Calculated properties

formula  case  theory  remark  result
Si–H bond-breaking reaction of SiHF₂-H with HF in water  3 additional explicit water molecules, 1 M etchant, associative mechanism  ωB97M-V/SMD//B3LYP-D4  this method missed its lab check  Gibbs energy of activation at 25 °C taken as the largest increase from the reactants or any preceding minimum 55.8 kJ/mol; lg(k/s⁻¹) per bond from Eyring theory at 25 °C and c(etchant) = 1 mol/L 3.0; log10 of the bimolecular Eyring rate constant per bond (L mol⁻¹ s⁻¹, 25 °C, dilute limit) 3.0
amorphous Si₂N₂O at surface coverages of 1.7 nm⁻² for NH₂, 3.4 nm⁻² for OH and 3.4 nm⁻² for NH  band of the O-H stretch of OH bonded to Si (the lower in wavenumber of 2 such; one mode per cell), slab model with a cell area of 1.2 nm²  r2SCAN+rVV10  such values missed their lab check in r2SCAN+rVV10; one small patch, and a learned potential made the glass  ν̃_harm 3750 1/cm; Morse estimate of the anharmonic vibrational wave number 3555 1/cm; harmonic band position after H → D exchange 2730 1/cm
hydroxylated monoclinic HfO2(-111), with 2.3 terminal OH and 2.3 bridging OH per nm²  C atom (bonded to 3 H and C) of intact adsorbed EtOH, coverage 0.76 per nm²  HSE06 ΔSCF on r2SCAN+rVV10 geometries  its lab check passed, but had no case like this  binding energy Eb of the carbon 1s level with respect to the vacuum level of the surface without adsorbates (calibrated to one measured line) 290.39 eV
transformation of S(O)₂(OH)(OOH) plus SiH₂(SiH₃)₂ into H₂SO₄ plus SiH(OH)(SiH₃)₂ under aqueous conditions  un-ionized molecules at 1 M in pure water, without explicit solvation  LC-ωPBE-D3(BJ)/SMD//B3LYP-D4  checked against only a few measurements  G(products) − G(reactants) at 25 °C -425.1 kJ/mol